Task: estimate the HSEsol result for Au3In2Sb (No. 63).
Answer: density of states N(E) averaged over approximately EF ± 0.4 eV 0.310 states/eV per atom

Q: What does DFT-r2SCAN give for magnesium replacing silicon (Mg_Si) in CoNiSi (No. 62) (1 in 8) (remark: doubtful: it includes the strain energy of another functional's geometry)?
A: The energy of substitution is 0.89 eV.